{"compound": "TaGeSi", "space_group": "I4mm", "method": "r²SCAN+SOC", "volume [A^3/atom]": 15.3}
{"compound": "rh-indium sesquioxide", "method": "PBE0@PBE", "calculated minimum direct energy gap [eV]": 3.177, "experimental value": "In2O3 (cubic, Ia-3): band gap = 2.8 eV (direct)"}
{"compound": "CuSnO2", "system": "sheet", "method": "PBE+D3", "D(E) averaged from about 0.4 eV below to about 0.4 eV above E_F [states/eV per atom]": 0.330, "electron spin polarization in an energy window around E_F [%]": -2.77, "maximum local spin moment [Bohr magnetons]": 0.442}
{"compound": "Ti2CSn MAX phase", "space_group": "P63/mmc", "system": "neutral H interstitial, 32-atom cell, from the pure elements", "method": "PBE", "formation enthalpy [eV]": 0.71}
{"compound": "B19 TiPt", "system": "(001) surface plane, slab thickness = 14.5 Å", "method": "PBEsol", "E_surf [J/m^2]": 1.98}
{"compound": "nickel iridium silicide (NiIrSi2)", "space_group": "Pmn21", "system": "(100) surface plane, slab thickness = 6.9 Å", "method": "LDA", "D(E) averaged from about 0.2 eV below to about 0.2 eV above E_F [states/eV per atom]": 0.533}
{"compound": "titanium orthosilicate", "space_group": "Cmmm", "system": "(100) surface plane, slab thickness = 9.4 Å", "method": "PBEsol", "E_surf [J/m^2]": 0.93}
{"compound": "cesium potassium cadmium chloride (CsKCd2Cl6)", "space_group": "Fm-3m", "method": "MACE-MPA-0 (machine-learned potential)", "K_0 [GPa]": 26}
{"compound": "intermetallic RhNiAl2", "space_group": "P4/mmm", "system": "(110) surface plane, slab thickness = 6.3 Å", "method": "PBE", "WF [eV]": 4.74}
{"compound": "InGa2Al3Te6", "system": "sheet", "method": "r2SCAN", "remark": "doubtful", "IP [eV]": 5.29}
{"compound": "yttrium scandium aluminum oxide (Y2ScAlO6)", "space_group": "P-6m2", "system": "(11-20) surface plane, slab thickness = 3.5 Å", "method": "LAK", "remark": "doubtful: it includes the strain energy of another functional's geometry", "E_surf [J/m^2]": 1.15}
{"compound": "Hf2 I3 P3", "space_group": "Pm", "system": "selenium substitutional on iodine (next to 4 Hf), with 16.7% selenium", "method": "PBE+D3(BJ)", "D(E) averaged from about 0.4 eV below to about 0.4 eV above E_F [states/eV per atom]": 0.230}